DFT results

The reaction H2Se(g) → SeH* + H* (dissociative adsorption) at the two atoms of one dimer (bare Ge and bare Ge) on clean Ge(001)-2x1 (2.56 nm² surface cell) was studied in r2SCAN+rVV10, where its R(Se-Ge) in the transition-state geometry, new bond equals 2.58 Å, its R(H-Ge) in the transition-state geometry, new bond equals 2.02 Å, its d(Se–H) at the TS (bond cleaved) equals 1.66 Å and its lower bound on the TS imaginary frequency equals 344 cm-1.